r2SCAN meta-GGA run on Ir3PtCo2 (No. 156) (remark: doubtful: it includes the strain energy of another functional's geometry) finished: heat of formation = 0.1 eV per atom
rev-vdW-DF2 run on ZrTa2MoS8 (Cm) finished: atomic volume = 20 Å³ per atom
PBEsol+SOC run on ScTiAu2 (No. 25), superlattice period 1 + 1 finished: calculated energy gap = 0.0 eV
MACE-MPA-0 (machine-learned potential) run on Gd4BiSbO4 (No. 59), superlattice period 2 + 2 finished: Voigt–Reuss–Hill shear modulus = 32.62 GPa, E_Hill = 85.32 GPa, Poisson's ratio νH in the Hill approximation = 0.308, longitudinal wave velocity of the polycrystalline aggregate = 3.785 km/s, isotropic aggregate VS = 1.994 km/s, elastic Debye temperature θD = 241.7 K